First-principles data

At the r2SCAN+D3(BJ) level, monoclinic C10H8I2N2Pt (space group #15) (at 1.5 GPa) (remark: doubtful) shows an electron effective mass m* of 2.56 m_e.